First-principles data

formula  symmetry  case  functional  remark  result  lab value
sodium lanthanum titanate (NaLaTi$_2$O$_6$)  R32, no. 155  -  r2SCAN  -  calculated band gap 2.53 eV  -
rubidium metasilicate (Rb$_2$SiO$_3$)  Cmcm, no. 63  ion: Cu, by: interstitial, directions: 1  HSE06 (on a learned potential's structures, which DFT didn't relax again where its forces were small, with any size correction from that potential's own relaxations, and in HSE06's lattice)  here with no correction for the supercell's size  migration barrier for interstitial Cu along the easiest path, by HSE06 1.31 eV  -
Ir$_3$PtP$_2$(101) surface  I4$_1$md, no. 109  -  PBEsol  -  surface energy 1.84 J/m²  -
Cs$_8$Na$_4$La$_4$H$_8$OF$_{14}$(001) surface  Pmm2, no. 25  -  r2SCAN  -  surface energy 0.27 J/m²  -
BaLaPd$_4$GeSi$_3$  P4/mmm, no. 123  -  r2SCAN  -  states at Fermi level 0.53 per eV per atom  -
MgTa$_2$O$_4$  Pnnm, no. 58  -  r2SCAN  -  density 9.63 g/cm³; energy above competing phases 48 meV/atom; cohesive energy 6.86 eV/atom  -
K$_2$Ca$_7$  Cmcm, no. 63  -  HSE06  -  calculated band gap 0.00 eV  -
keatite silica(001) surface  -  -  r2SCAN  -  surface energy 2.15 J/m²  SiO2 (amorphous): mean surface energy = 0.26 J/m² (296 K, total surface energy (enthalpy), heat of solution)